Simulation summary

Within transition-state theory on HSE06-D3(BJ)//r2SCAN+rVV10 with a ωB97M-V cluster correction, the reaction AsH3(g) → AsH2* + H* (dissociative adsorption; AsH2 goes to the Ge atom and H to the Sn atom) at the two atoms of one dimer (bare Ge and bare Sn) on hydrogen-passivated (2×1) reconstruction of the germanium (001) surface, outside the reaction site (cell cross-section 2.56 nm² parallel to the surface) (remark: r2SCAN+rVV10 missed its lab check on barriers; a lower path may exist) is found to have a log10 of the rate of crossing the barrier in s⁻¹ (from the gas at 1 Torr, per free site, 300 °C) of -0.7, a log10 of the rate of crossing the barrier in s⁻¹ (from the gas at 1 Torr, per free site, 400 °C) of -0.2, a log10 of the rate of crossing the barrier in s⁻¹ (from the gas at 1 Torr, per free site, 500 °C) of 0.1, a log10 of the rate constant of crossing the barrier in s⁻¹ (from the adsorbed state, 300 °C) of 2.7, a log10 of the rate constant of crossing the barrier in s⁻¹ (from the adsorbed state, 400 °C) of 4.1 and a log10 of the rate constant of crossing the barrier in s⁻¹ (from the adsorbed state, 500 °C) of 5.2. Within transition-state theory on rev-vdW-DF2//r2SCAN+rVV10, the reaction NH3(g) + Cl* → NH2* + HCl(g) (exchange with a surface group; the molecule's H atom bonds to the surface group's Cl atom, and the rest of the molecule stays on the surface) at a surface Al atom on otherwise clean AlN(10-10) (a neighbouring N bears H, 1.23 nm² cell) (remark: not checked against measurements; a higher saddle may lie on the way; the barrier may be largely the molecule's release from another site; the products lie above the transition state) is found to have a log10 of the rate of crossing the barrier in s⁻¹ (from the gas at 1 Torr, per free site, 1100 °C) of -0.3, a log10 of the rate of crossing the barrier in s⁻¹ (from the gas at 1 Torr, per free site, 1350 °C) of 0.3, a log10 of the rate of crossing the barrier in s⁻¹ (from the gas at 1 Torr, per free site, 1600 °C) of 0.7, a log10 of the rate constant of crossing the barrier in s⁻¹ (from the adsorbed state, 1100 °C) of 3.5, a log10 of the rate constant of crossing the barrier in s⁻¹ (from the adsorbed state, 1350 °C) of 5.1 and a log10 of the rate constant of crossing the barrier in s⁻¹ (from the adsorbed state, 1600 °C) of 6.2. The reaction H2(g) + Cl* → H* + HCl(g) (exchange with a surface group; the molecule's H atom bonds to the surface group's Cl atom, and the rest of the molecule stays on the surface) at a surface In atom at the trench's edge on β2(2×4) reconstruction of otherwise bare InAs(001) (As-H at a neighbouring site, 2.96 nm² periodic surface cell) was studied in transition-state theory on HSE06-D3(BJ)//r2SCAN+rVV10 (remark: not checked against measurements; the products lie above the transition state), where its log10 of the rate of crossing the barrier in s⁻¹ (from the gas at 1 Torr, per free site, 400 °C) equals -3.9, its log10 of the rate of crossing the barrier in s⁻¹ (from the gas at 1 Torr, per free site, 550 °C) equals -2.6 and its log10 of the rate of crossing the barrier in s⁻¹ (from the gas at 1 Torr, per free site, 700 °C) equals -1.7. The ligand transfer F* + SiF2Cl2 → Cl* + SiF3Cl, which hands Cl to a top Si atom (originally bonded to 3 O and 1 F) on α-cristobalite SiO2(101) with 4.9 F per nm² (1.63 nm² cell) was studied in transition-state theory on ωB97M-V//r2SCAN+rVV10 with a CCSD(T) cluster correction (remark: r2SCAN+rVV10 missed its lab check on barriers), where its log10 of the rate of crossing the barrier in s⁻¹ (from the gas at 1 Torr, per free site, 150 °C) equals -22.3, its log10 of the rate of crossing the barrier in s⁻¹ (from the gas at 1 Torr, per free site, 250 °C) equals -18.0, its log10 of the rate of crossing the barrier in s⁻¹ (from the gas at 1 Torr, per free site, 350 °C) equals -15.0, its log10 of the rate constant of crossing the barrier in s⁻¹ (from the adsorbed state, 150 °C) equals -14.5, its log10 of the rate constant of crossing the barrier in s⁻¹ (from the adsorbed state, 250 °C) equals -9.6 and its log10 of the rate constant of crossing the barrier in s⁻¹ (from the adsorbed state, 350 °C) equals -6.2. The etch step (*NH)2(*O)SiF + HF(g) → (*NH)(*O)SiF2 + *NH2 (HF breaking the Si-N back bond, with a neighbouring group of the surface as the proton's relay) on amorphous Si2N2O with 1.7 NH2, 3.4 OH and 3.4 NH per nm² (at a site where one Si atom starts bonded to F at 1.59, O at 1.64, N at 1.69, N at 1.71 Å, 1.18 nm² cell) was studied in transition-state theory on HSE06-D3(BJ)//r2SCAN+rVV10 (remark: r2SCAN+rVV10 missed its lab check on barriers; its edge-sharing tetrahedra may be unusually reactive; one patch of a glass that a learned potential made; one site of one small amorphous model; the surface is metastable, as it has a lower form), where its log10 of the rate of crossing the barrier in s⁻¹ (from the gas at 1 Torr, per free site, 250 °C) equals -3.6, its log10 of the rate of crossing the barrier in s⁻¹ (from the gas at 1 Torr, per free site, 600 °C) equals -1.3, its log10 of the rate constant of crossing the barrier in s⁻¹ (from the adsorbed state, 25 °C) equals -12.1, its log10 of the rate constant of crossing the barrier in s⁻¹ (from the adsorbed state, 250 °C) equals -1.5 and its log10 of the rate constant of crossing the barrier in s⁻¹ (from the adsorbed state, 600 °C) equals 4.0. The ligand transfer F* + Zn(C2H5)2 → C2H5* + ZnF(C2H5), which hands C2H5 to a top Al atom (originally bonded to 2 O and 2 F) on am-Al₂O₃ with 7.2 F per nm² of surface (simulation cell with a 1.11 nm² cross-section parallel to the surface) was studied in transition-state theory on rev-vdW-DF2//r2SCAN+rVV10 (remark: r2SCAN+rVV10 missed its lab check on barriers; one patch of a glass that a learned potential made; the products lie above the transition state; the surface is metastable, as it has a lower form), where its log10 of the rate of crossing the barrier in s⁻¹ (from the gas at 1 Torr, per free site, 150 °C) equals 0.4, its log10 of the rate of crossing the barrier in s⁻¹ (from the gas at 1 Torr, per free site, 250 °C) equals 0.2, its log10 of the rate of crossing the barrier in s⁻¹ (from the gas at 1 Torr, per free site, 350 °C) equals 0.2, its log10 of the rate constant of crossing the barrier in s⁻¹ (from the adsorbed state, 150 °C) equals 6.6, its log10 of the rate constant of crossing the barrier in s⁻¹ (from the adsorbed state, 250 °C) equals 7.7 and its log10 of the rate constant of crossing the barrier in s⁻¹ (from the adsorbed state, 350 °C) equals 8.4. Within transition-state theory on HSE06-D3(BJ)//r2SCAN+rVV10, the reaction SbH3(g) → SbH2* + H* (dissociative adsorption; SbH2 goes to the In atom and H to the P atom) at two bonded surface atoms (bare In and bare P) on pristine (110) facet of InP (calculated in a cell of 1.47 square nanometers) (remark: r2SCAN+rVV10 missed its lab check on barriers) is found to have a log10 of the rate of crossing the barrier in s⁻¹ (from the gas at 1 Torr, per free site, 400 °C) of 1.2, a log10 of the rate of crossing the barrier in s⁻¹ (from the gas at 1 Torr, per free site, 550 °C) of 1.6, a log10 of the rate of crossing the barrier in s⁻¹ (from the gas at 1 Torr, per free site, 700 °C) of 1.8, a log10 of the rate constant of crossing the barrier in s⁻¹ (from the adsorbed state, 400 °C) of 5.5, a log10 of the rate constant of crossing the barrier in s⁻¹ (from the adsorbed state, 550 °C) of 6.8 and a log10 of the rate constant of crossing the barrier in s⁻¹ (from the adsorbed state, 700 °C) of 7.8. Within transition-state theory on HSE06-D3(BJ)//r2SCAN+rVV10, the ligand transfer F* + BBr3 → Br* + BFBr2, which hands Br to a top Zr atom (originally bonded to 5 F and 3 O) on fluorinated monoclinic ZrO2(-111), with 18.0 F per nm² (1.33 nm² cell) (remark: r2SCAN+rVV10 missed its lab check on barriers; a higher saddle may lie on the way; the starting site has a lower form; the surface is metastable, as it has a lower form) is found to have a log10 of the rate of crossing the barrier in s⁻¹ (from the gas at 1 Torr, per free site, 150 °C) of 1.9, a log10 of the rate of crossing the barrier in s⁻¹ (from the gas at 1 Torr, per free site, 250 °C) of 1.7, a log10 of the rate of crossing the barrier in s⁻¹ (from the gas at 1 Torr, per free site, 350 °C) of 1.6, a log10 of the rate constant of crossing the barrier in s⁻¹ (from the adsorbed state, 150 °C) of 6.6, a log10 of the rate constant of crossing the barrier in s⁻¹ (from the adsorbed state, 250 °C) of 7.6 and a log10 of the rate constant of crossing the barrier in s⁻¹ (from the adsorbed state, 350 °C) of 8.4. Within transition-state theory on r2SCAN+rVV10, the reaction Si-H* + SiH2Me2 → Si-SiHMe2* + H2 (ligand exchange on a hydrogen-ended surface) on Si(100)-(2×1), with one H on each dimer atom (1.18 nm² cell) (remark: not checked against measurements) is found to have a log10 of the rate of crossing the barrier in s⁻¹ (from the gas at 1 Torr, per free site, 100 °C) of -25.5, a log10 of the rate of crossing the barrier in s⁻¹ (from the gas at 1 Torr, per free site, 200 °C) of -19.6, a log10 of the rate of crossing the barrier in s⁻¹ (from the gas at 1 Torr, per free site, 300 °C) of -15.7, a log10 of the rate of crossing the barrier in s⁻¹ (from the gas at 1 Torr, per free site, 400 °C) of -12.9, a log10 of the rate constant of crossing the barrier in s⁻¹ (from the adsorbed state, 100 °C) of -17.8 and a log10 of the rate constant of crossing the barrier in s⁻¹ (from the adsorbed state, 200 °C) of -11.3. Within transition-state theory on ωB97M-V//r2SCAN+rVV10, the reaction O-AlMe2* + H2O → O-AlMe(OH)* + CH4 (co-reactant's ligand exchange; following O-H* + AlMe3 → O-AlMe2* + CH4; the grafted Al is bonded to one O and one OH of the surface) on hydroxylated (0001) slab of hexagonal La₂O₃ bearing 10.0 OH per square nanometer of surface (cell cross-section 1.20 nm² parallel to the surface) (remark: r2SCAN+rVV10 missed its lab check on barriers; a higher saddle may lie on the way; the barrier may be largely the molecule's release from another site) is found to have a log10 of the rate of crossing the barrier in s⁻¹ (from the gas at 1 Torr, per free site, 200 °C) of -0.5, a log10 of the rate of crossing the barrier in s⁻¹ (from the gas at 1 Torr, per free site, 300 °C) of -0.1, a log10 of the rate of crossing the barrier in s⁻¹ (from the gas at 1 Torr, per free site, 400 °C) of 0.2, a log10 of the rate constant of crossing the barrier in s⁻¹ (from the adsorbed state, 100 °C) of -2.0, a log10 of the rate constant of crossing the barrier in s⁻¹ (from the adsorbed state, 200 °C) of 1.1 and a log10 of the rate constant of crossing the barrier in s⁻¹ (from the adsorbed state, 300 °C) of 3.2. Within transition-state theory on rev-vdW-DF2//r2SCAN+rVV10, the reaction AlCH3(g) + H* → AlH(CH3)* (insertion in a surface bond) at a surface Si atom on 3C-SiC(001)-2×1:H (cell cross-section 1.52 nm² parallel to the surface) (remark: not checked against measurements) is found to have a log10 of the rate of crossing the barrier in s⁻¹ (from the gas at 1 Torr, per free site, 1100 °C) of 1.5, a log10 of the rate of crossing the barrier in s⁻¹ (from the gas at 1 Torr, per free site, 1350 °C) of 1.8, a log10 of the rate of crossing the barrier in s⁻¹ (from the gas at 1 Torr, per free site, 1600 °C) of 2.0 and a log10 of the rate constant of crossing the barrier in s⁻¹ (from the adsorbed state, 1100 °C) of 10.2. The reaction H2(g) + CH3* → H* + CH4(g) (exchange with a surface group; the molecule's H atom bonds to the surface group's C atom, and the rest of the molecule stays on the surface) at a surface Al atom on otherwise clean AlSb(110) (a neighbouring Sb bears H, 1.61 nm² cell) was studied in transition-state theory on ωB97M-V//r2SCAN+rVV10 (remark: not checked against measurements), where its log10 of the rate of crossing the barrier in s⁻¹ (from the gas at 1 Torr, per free site, 400 °C) equals -7.7, its log10 of the rate of crossing the barrier in s⁻¹ (from the gas at 1 Torr, per free site, 550 °C) equals -5.7 and its log10 of the rate of crossing the barrier in s⁻¹ (from the gas at 1 Torr, per free site, 700 °C) equals -4.3. The etch step (*Ge)GeH3 + HF(g) → *GeH + GeH3F(g) (HF breaking the last Ge-Ge back bond) on hydrogen-terminated germanium (111) with one Ge-H bond per top-layer atom (computational cell spanning 1.25 nm² in the surface plane) was studied in transition-state theory on rev-vdW-DF2//r2SCAN+rVV10 (remark: r2SCAN+rVV10 missed its lab check on barriers), where its log10 of the rate of crossing the barrier in s⁻¹ (from the gas at 1 Torr, per free site, 25 °C) equals -21.5, its log10 of the rate of crossing the barrier in s⁻¹ (from the gas at 1 Torr, per free site, 250 °C) equals -11.1, its log10 of the rate of crossing the barrier in s⁻¹ (from the gas at 1 Torr, per free site, 600 °C) equals -5.6 and its log10 of the rate constant of crossing the barrier in s⁻¹ (from the adsorbed state, 25 °C) equals -14.6. Within transition-state theory on RPBE//r2SCAN+rVV10, the reaction NH3(g) + CH3* → NH2* + CH4(g) (exchange with a surface group; the molecule's H atom bonds to the surface group's C atom, and the rest of the molecule stays on the surface) at a surface Ga atom on otherwise clean GaN(10-10), with one In atom in the nearest like top site that isn't bonded to the site (a neighbouring N bears H, 1.32 nm² cell) (remark: not checked against measurements; a higher saddle may lie on the way; the barrier may be largely the molecule's release from another site; the saddle may be that of another motion; this method's largest rise lies between other states) is found to have a log10 of the rate of crossing the barrier in s⁻¹ (from the gas at 1 Torr, per free site, 700 °C) of 1.7, a log10 of the rate of crossing the barrier in s⁻¹ (from the gas at 1 Torr, per free site, 900 °C) of 2.0, a log10 of the rate of crossing the barrier in s⁻¹ (from the gas at 1 Torr, per free site, 1100 °C) of 2.2, a log10 of the rate constant of crossing the barrier in s⁻¹ (from the adsorbed state, 700 °C) of 8.6, a log10 of the rate constant of crossing the barrier in s⁻¹ (from the adsorbed state, 900 °C) of 9.7 and a log10 of the rate constant of crossing the barrier in s⁻¹ (from the adsorbed state, 1100 °C) of 10.4. The reaction H(g) + SiH2Cl* → SiH2* + HCl(g) (abstraction by a radical) at a surface C atom on otherwise H-covered diamond(111) (a neighbouring C bears H, 0.88 nm² cell) was studied in transition-state theory on r2SCAN+rVV10 (remark: this method missed its lab check on barriers), where its log10 of the rate of crossing the barrier in s⁻¹ (from the gas at 1 Torr, per free site, 700 °C) equals 3.8, its log10 of the rate of crossing the barrier in s⁻¹ (from the gas at 1 Torr, per free site, 900 °C) equals 4.1 and its log10 of the rate of crossing the barrier in s⁻¹ (from the gas at 1 Torr, per free site, 1100 °C) equals 4.4. The reaction N-SiHCl2* + NH2 → N-SiCl2* + NH3 (hydrogen abstraction by a radical; following N-H* + SiHCl3 → N-SiHCl2* + HCl; the grafted Si is bonded to one NH of the surface) on β-Si₃N₄(0001) surface with 6.0 NH₂/nm² and 6.0 NH/nm² (calculated in a cell of 1.50 square nanometers) was studied in transition-state theory on r2SCAN+rVV10 (remark: not checked against measurements), where its log10 of the rate of crossing the barrier in s⁻¹ (from the gas at 1 Torr, per free site, 100 °C) equals 4.9, its log10 of the rate of crossing the barrier in s⁻¹ (from the gas at 1 Torr, per free site, 200 °C) equals 4.5, its log10 of the rate of crossing the barrier in s⁻¹ (from the gas at 1 Torr, per free site, 300 °C) equals 4.4, its log10 of the rate of crossing the barrier in s⁻¹ (from the gas at 1 Torr, per free site, 400 °C) equals 4.2, its log10 of the rate constant of crossing the barrier in s⁻¹ (from the adsorbed state, 100 °C) equals 10.8 and its log10 of the rate constant of crossing the barrier in s⁻¹ (from the adsorbed state, 200 °C) equals 11.0. The ligand transfer F* + SiHCl(CH3)2 → Cl* + SiHF(CH3)2, which hands Cl to a top Zr atom (originally bonded to 6 F) on amorphous ZrF4 (1.39 nm² cell) was studied in transition-state theory on r2SCAN+rVV10 (remark: this method missed its lab check on barriers; one site of one small amorphous model), where its log10 of the rate of crossing the barrier in s⁻¹ (from the gas at 1 Torr, per free site, 150 °C) equals -0.9, its log10 of the rate of crossing the barrier in s⁻¹ (from the gas at 1 Torr, per free site, 250 °C) equals -0.7, its log10 of the rate of crossing the barrier in s⁻¹ (from the gas at 1 Torr, per free site, 350 °C) equals -0.5, its log10 of the rate constant of crossing the barrier in s⁻¹ (from the adsorbed state, 150 °C) equals 3.3, its log10 of the rate constant of crossing the barrier in s⁻¹ (from the adsorbed state, 250 °C) equals 5.0 and its log10 of the rate constant of crossing the barrier in s⁻¹ (from the adsorbed state, 350 °C) equals 6.2. The reaction PH3(g) + Cl* → PH2* + HCl(g) (exchange with a surface group; the molecule's H atom bonds to the surface group's Cl atom, and the rest of the molecule stays on the surface) at a surface Ga atom on otherwise clean GaAs(001)-c(4×4)α (adjacent As capped with H, central dimer of the block, 1.28 nm² supercell) was studied in transition-state theory on rev-vdW-DF2//r2SCAN+rVV10 (remark: not checked against measurements; the barrier may be largely the molecule's release from another site), where its log10 of the rate of crossing the barrier in s⁻¹ (from the gas at 1 Torr, per free site, 400 °C) equals -2.7, its log10 of the rate of crossing the barrier in s⁻¹ (from the gas at 1 Torr, per free site, 550 °C) equals -1.5, its log10 of the rate of crossing the barrier in s⁻¹ (from the gas at 1 Torr, per free site, 700 °C) equals -0.7, its log10 of the rate constant of crossing the barrier in s⁻¹ (from the adsorbed state, 400 °C) equals 2.6, its log10 of the rate constant of crossing the barrier in s⁻¹ (from the adsorbed state, 550 °C) equals 4.6 and its log10 of the rate constant of crossing the barrier in s⁻¹ (from the adsorbed state, 700 °C) equals 5.9. Within transition-state theory on rev-vdW-DF2//r2SCAN+rVV10, the reaction H2(g) + CH3* → H* + CH4(g) (exchange with a surface group; the molecule's H atom bonds to the surface group's C atom, and the rest of the molecule stays on the surface) at a surface Ga atom on otherwise clean GaP(110) (next to one H-capped P atom, supercell area 1.25 nm²) (remark: not checked against measurements) is found to have a log10 of the rate of crossing the barrier in s⁻¹ (from the gas at 1 Torr, per free site, 400 °C) of -6.1, a log10 of the rate of crossing the barrier in s⁻¹ (from the gas at 1 Torr, per free site, 550 °C) of -4.5 and a log10 of the rate of crossing the barrier in s⁻¹ (from the gas at 1 Torr, per free site, 700 °C) of -3.3. Within transition-state theory on RPBE//r2SCAN+rVV10, the etch step CH3F(g) → CH3 (on 1 Al) + F (on 1 Al) (CH3F breaking its C-F bond) on uncovered Al(111) surface (simulation cell with a 1.10 nm² cross-section parallel to the surface) (remark: not checked against measurements) is found to have a log10 of the rate of crossing the barrier in s⁻¹ (from the gas at 1 Torr, per free site, 25 °C) of -9.3, a log10 of the rate of crossing the barrier in s⁻¹ (from the gas at 1 Torr, per free site, 250 °C) of -3.8 and a log10 of the rate of crossing the barrier in s⁻¹ (from the gas at 1 Torr, per free site, 600 °C) of -0.6. Within transition-state theory on HSE06-D3(BJ)//r2SCAN+rVV10, the etch step CF4(g) → CF3 (on 1 O) + F (on 1 W) (CF4 breaking its C-F bond) on clean m-WO₃(001) (simulation cell with a 1.08 nm² cross-section parallel to the surface) (remark: not checked against measurements; a lower path may exist) is found to have a log10 of the rate of crossing the barrier in s⁻¹ (from the gas at 1 Torr, per free site, 25 °C) of -46.7, a log10 of the rate of crossing the barrier in s⁻¹ (from the gas at 1 Torr, per free site, 250 °C) of -25.9, a log10 of the rate of crossing the barrier in s⁻¹ (from the gas at 1 Torr, per free site, 600 °C) of -14.6, a log10 of the rate constant of crossing the barrier in s⁻¹ (from the adsorbed state, 25 °C) of -39.7, a log10 of the rate constant of crossing the barrier in s⁻¹ (from the adsorbed state, 250 °C) of -17.5 and a log10 of the rate constant of crossing the barrier in s⁻¹ (from the adsorbed state, 600 °C) of -5.7. Within transition-state theory on RPBE//r2SCAN+rVV10, the ligand transfer O* + GeF4 → O-GeF3* + F*, which hands F to a top Mo atom (originally bonded to 6 O) on pristine α-MoO₃(010) (simulation cell with a 1.29 nm² cross-section parallel to the surface) (remark: not checked against measurements; the slab may be too thin) is found to have a log10 of the rate of crossing the barrier in s⁻¹ (from the gas at 1 Torr, per free site, 150 °C) of -17.7, a log10 of the rate of crossing the barrier in s⁻¹ (from the gas at 1 Torr, per free site, 250 °C) of -14.2 and a log10 of the rate of crossing the barrier in s⁻¹ (from the gas at 1 Torr, per free site, 350 °C) of -11.8. The reaction GeH3SiH3(g) + H* → SiH3* + GeH4(g) (exchange with a surface group; the molecule's Si atom gives one of its own H atoms to the leaving group, and takes the surface's) at a surface Ge atom next to Si on H-covered Si(001)-2×1 (2.36 nm² cell) was studied in transition-state theory on HSE06-D3(BJ)//r2SCAN+rVV10 with a ωB97M-V cluster correction (remark: not checked against measurements), where its log10 of the rate of crossing the barrier in s⁻¹ (from the gas at 1 Torr, per free site, 400 °C) equals -9.8, its log10 of the rate of crossing the barrier in s⁻¹ (from the gas at 1 Torr, per free site, 600 °C) equals -6.9, its log10 of the rate of crossing the barrier in s⁻¹ (from the gas at 1 Torr, per free site, 800 °C) equals -5.0, its log10 of the rate of crossing the barrier in s⁻¹ (from the gas at 1 Torr, per free site, 1000 °C) equals -3.7, its log10 of the rate constant of crossing the barrier in s⁻¹ (from the adsorbed state, 400 °C) equals -2.4 and its log10 of the rate constant of crossing the barrier in s⁻¹ (from the adsorbed state, 600 °C) equals 1.2. The etch step CF4(g) → CF3 (on 3 Ti) + F (on 3 Ti) (CF4 breaking its C-F bond) on bare TiN(111), ending in Ti (0.93 nm² cell) was studied in transition-state theory on r2SCAN+rVV10 (remark: not checked against measurements; r2SCAN+rVV10's magnetism here may be an artefact), where its log10 of the rate of crossing the barrier in s⁻¹ (from the gas at 1 Torr, per free site, 25 °C) equals -6.1, its log10 of the rate of crossing the barrier in s⁻¹ (from the gas at 1 Torr, per free site, 250 °C) equals -2.0, its log10 of the rate of crossing the barrier in s⁻¹ (from the gas at 1 Torr, per free site, 600 °C) equals 0.3, its log10 of the rate constant of crossing the barrier in s⁻¹ (from the adsorbed state, 25 °C) equals 1.5 and its log10 of the rate constant of crossing the barrier in s⁻¹ (from the adsorbed state, 250 °C) equals 6.3.